Computed values

| compound | space group | system | method | remark | result |
|---|---|---|---|---|---|
| Ir2Pt | - | (010) film, approximately 12 Å thick, with Cu on the outermost Ir sites | DFT (r2SCAN) | - | DOS within ~0.2 eV of E_F 1.224 states/eV per atom |
| Ta2AlC | R3m | (11-20) surface, 6.1 Å film | DFT (PBEsol) | - | DOS within ~0.2 eV of E_F 0.618 states/eV per atom |
| Co2LaZn5 | Immm | - | BEEF-vdW | - | DOS within ~0.2 eV of E_F 0.583 states/eV per atom |
| Pd2SnTi | - | (110) film, roughly 9 angstroms thick | DFT (PBEsol) | - | DOS within ~0.2 eV of E_F 0.902 states/eV per atom |
| Al2InNi3 | P4/mmm | - | r²SCAN+rVV10 | - | DOS within ~0.2 eV of E_F 0.354 states/eV per atom |
| (001) MoSiZr surface | Pnma | 8.2 Å thin film | hybrid DFT (HSE06) | - | DOS within ~0.2 eV of E_F 0.514 states/eV per atom |
| Mn2S6Ti | C2/m | sheet, 2 monolayers | DFT-LDA | - | DOS within ~0.2 eV of E_F 0.350 states/eV per atom; degree of spin polarisation around E_F -29.10 %; max. atomic spin moment m_s 2.665 μ_B |
| ThSi2 | P6/mmm | (10-11) surface, 10.7 Å film | r²SCAN+SOC | doubtful | DOS within ~0.2 eV of E_F 0.613 states/eV per atom |
| CaLaSi2 | - | (001) film, ~13 Å thick, indexed on the ordered crystal's axes, outermost Si replaced by Ge | DFT (PBEsol) | - | DOS within ~0.2 eV of E_F 0.487 states/eV per atom |
| (11-20) O2ScSn surface | R-3m | 9.6 Å thin film | DFT (r2SCAN) | - | DOS within ~0.2 eV of E_F 0.099 states/eV per atom |
| AlFeRuTi | F-43m | - | DFT (PBEsol) | - | DOS within ~0.2 eV of E_F 0.916 states/eV per atom; avg. Fermi velocity v_F 2.504 10⁵ m/s; degree of spin polarisation around E_F -54.45 %; polycrystalline shear modulus in the Voigt-Reuss-Hill approximation 100.9 GPa; E_Hill 260.6 GPa; C11 332.4 GPa |
| (001) Pd8Ti2V surface | C2/m | 11.9 Å thin film | DFT (PBEsol) | - | DOS within ~0.2 eV of E_F 0.749 states/eV per atom |
| FeNi6 | R-3 | - | r²SCAN+rVV10 | - | DOS within ~0.2 eV of E_F 0.998 states/eV per atom; degree of spin polarisation around E_F -70.42 %; max. atomic spin moment m_s 3.146 μ_B |
| TaAu | P4/mmm | (110) surface, 12.2 Å film | DFT (r2SCAN) | - | DOS within ~0.2 eV of E_F 0.764 states/eV per atom |
| (001) AgCu3 surface | Imma | 14.8 Å thin film | DFT (PBEsol) | doubtful | DOS within ~0.2 eV of E_F 0.305 states/eV per atom |
| Ir2AuSi2 | I4/mmm | (101) surface, 6.9 Å film | HISS+SOC | - | DOS within ~0.2 eV of E_F 0.292 states/eV per atom |
| (110) ordered Hf0.5Ti0.5Ge2 surface | C2/m | 5.9 Å thin film | DFT (PBEsol) | - | DOS within ~0.2 eV of E_F 0.501 states/eV per atom |
| AgCu6 | R-3 | - | TM | - | DOS within ~0.2 eV of E_F 0.312 states/eV per atom |
| Mg2Pd5Al | Pbam | (100) surface, 8.1 Å film | DFT (r2SCAN) | - | DOS within ~0.2 eV of E_F 0.343 states/eV per atom |
| (101) CrV8 surface | I4/mmm | 5.6 Å thin film | DFT-LDA | - | DOS within ~0.2 eV of E_F 1.492 states/eV per atom |
| InSb2Se | R3m | - | r²SCAN+D3(BJ) | - | DOS within ~0.2 eV of E_F 0.380 states/eV per atom; avg. Fermi velocity v_F 5.993 10⁵ m/s |
| (11-20) GaNNb2 surface | P6_3/mmc | 7.8 Å thin film | DFT (PBEsol) | - | DOS within ~0.2 eV of E_F 0.663 states/eV per atom |
| (001) In6Ti5 surface | Immm | 13.2 Å thin film | r²SCAN+D3(BJ) | - | DOS within ~0.2 eV of E_F 0.967 states/eV per atom |
| (010) SiTi surface | Cmcm | 18.6 Å thin film | DFT (r2SCAN) | - | DOS within ~0.2 eV of E_F 0.650 states/eV per atom |